Calculated properties

Q: What does r²SCAN give for B4Ir5Y2 [Fmmm]?
A: The elongation of the Wulff shape is 1.03, the flatness of the equilibrium crystal habit is 1.06, the surface area fraction of the dominant form on the equilibrium crystal shape is 29.8 %, the weighted surface energy of the Wulff shape is 2.11 J m-2, the ΔEf (5 nm particle) is -0.599 eV atom⁻¹ and the particle sphericity from the Wulff construction is 0.96.

Task: estimate the r2SCAN+rVV10 result for antifluorite potassium selenide [Fm-3m].
Answer: formation energy per atom -1.30 eV atom⁻¹
Experiment gives it a formation enthalpy of -375 kJ/mol (cubic).

Q: What does r²SCAN give for kyawthuite (bismuth antimonate) (remark: no self-trapped carrier was found)?
A: The self-trapping energy of the electron polaron is 0.00 eV.

Q: What does r²SCAN give for a B2CeRu3(11-21) slab [P6/mmm]?
A: The workfunction is 3.84 eV.

Task: estimate the r²SCAN result for CoLa2Sn4 [Amm2].
Answer: cell volume per atom 26.6 Å³ per atom

Q: What does r²SCAN give for a calcium orthostannate(111) slab [Pbam]?
A: The ionization potential (IP) is 5.01 eV.

Task: estimate the HSE result for ClO3SeTb [Pnma] (remark: 4f moments left out).
Answer: net spin moment 0.00 μ_B/atom

Task: estimate the r²SCAN result for an AsP2Sr3(10-12) slab [P-62m] (remark: may be polar).
Answer: surface energy γ 0.79 J m-2

Task: estimate the r²SCAN result for AsTe3Y4 [Cmmm].
Answer: net spin moment 0.00 μ_B/atom

Q: What does a hydrogen-like model (on r2SCAN+rVV10's band mass) give for the Cd_In defect in Al3InSb4 [P-43m] (remark: a hydrogen-like estimate)?
A: The acceptor charge transition level referenced to the VBM is 0.05 eV and the ionisation energy of the defect's deepest level with respect to the closer band edge is 0.05 eV.

Task: estimate the r2SCAN+rVV10 result for As2Ni3Tm [Pmmn].
Answer: cell volume per atom 14.3 Å³ per atom

Q: What does rev-vdW-DF2 give for zirconium triselenide [P21/m]?
A: The formation energy per atom is -1.09 eV atom⁻¹.

Q: What does r²SCAN give for the (10-11) surface of Y2Zn16In [R3m]?
A: The surface energy γ is 1.17 J m-2.

Q: What does r²SCAN give for NiGa15Si16O48 [P31m]?
A: The ρ is 4.22 g/cm3, the ΔE vs. competing phases is 106 meV per atom and the crystal binding energy relative to isolated atoms is 5.65 eV atom⁻¹.

Q: What does HSE give for Cs4CdAs14 [P21/c]?
A: The theoretical minimum direct band gap is 2.38 eV.

Q: What does r2SCANh give for zinc-blende aluminum arsenide [F-43m]?
A: The theoretical minimum direct band gap is 3.15 eV, the ρ is 3.71 g/cm3 and the ΔE vs. competing phases is -656 meV per atom.
Experiment gives it a smallest direct gap of 3.02 eV (zincblende, 300 K) and a density of 3.76 g/cm³ (zincblende).

Task: estimate the r²SCAN result for CaSi4O9 [P-6c2].
Answer: theoretical E_gap 5.05 eV

Q: What does the study of a defect (r2SCAN, against HSE06's band edges) give for the Co_Sc defect in B-type scandium oxide [C2/m]?
A: The defect formation energy for a midgap Fermi level, minimized over the allowed atomic chemical potentials is 0.48 eV.

Q: What does r2SCAN+rVV10 give for Ge8SSe7 [P-1] (orbitals: Ge S Se)?
A: The depth of the highest occupied state below the vacuum level in an isolated layer is 5.08 eV, the vacuum-level shift from one side of a freestanding layer to the other is 0.00 eV, the theoretical band gap increase from bulk to freestanding monolayer is 0.62 eV, the net sheet magnetisation of a free-standing layer is 0 μB per nm² and the layer exfoliation energy is 29.7 meV/Å^2.

Task: estimate the the study of a magnetic slab (r2SCAN) result for full-Heusler Co2MnSn.
Answer: surface moment enhancement Δm of the element with the largest magnetic moment 0.22 Bohr magnetons

Q: What does the study of a defect (r2SCAN, against HSE06's band edges) give for the Ni_i defect in Ga2O4Sn [Ama2]?
A: The defect formation energy for a midgap Fermi level, minimized over the allowed atomic chemical potentials is 2.24 eV and the formation energy of the interstitial with the Fermi level at midgap, referenced to the pure element is 1.82 eV.

Task: estimate the r2SCAN+rVV10 result for Ge4S3Se [P-1].
Answer: elastic shear modulus 22 GPa and E-modulus 54 GPa

Task: estimate the r²SCAN result for Co4LaTh [F-43m] (no spin).
Answer: ρ 10.88 g/cm3, crystal binding energy relative to isolated atoms 4.68 eV atom⁻¹ and total density of states (TDOS) at EF 0.978 per eV per atom

Task: estimate the r2SCAN+rVV10 result for F7OPSn [Pbca].
Answer: formation energy per atom -2.65 eV atom⁻¹

Task: estimate the r²SCAN result for a L21 InPd2Ti(331) slab.
Answer: workfunction 4.04 eV

Q: What does r²SCAN give for GaNd2Te [R-3m]?
A: The formation energy per atom is -1.15 eV atom⁻¹.

Task: estimate the r²SCAN result for L12 Ni3Pt [Pm-3m].
Answer: formation energy per atom -0.09 eV atom⁻¹

Task: estimate the r²SCAN result for a GaGd3O(100) slab [Pm-3m] (remark: on the Gd2O side of (100), with the saddle 0.20 eV below the gas).
Answer: Ea(H2(g) dissociative adsorption, r2SCAN) 0 eV

Task: estimate the r²SCAN result for a HfRu2Ti(212) slab [P4/mmm].
Answer: workfunction 3.57 eV

Task: estimate the HSE result for CuGa2LiTe4 [I-4].
Answer: theoretical minimum direct band gap 1.84 eV and theoretical fundamental gap including spin–orbit effects 1.56 eV

Q: What does r2SCAN+rVV10 give for GeIn2Te [I-42d]?
A: The elongation of the Wulff shape is 1.07, the flatness of the equilibrium crystal habit is 1, the surface area fraction of the dominant form on the equilibrium crystal shape is 37 %, the weighted surface energy of the Wulff shape is 0.601 J m-2, the ΔEf (5 nm particle) is -0.062 eV atom⁻¹ and the particle sphericity from the Wulff construction is 0.95.

Q: What does r²SCAN give for Gd7Mo12O48Tm [Cm] (remark: 4f moments left out; the magnetic order is undecided)?
A: The net spin moment is 0.10 μ_B/atom.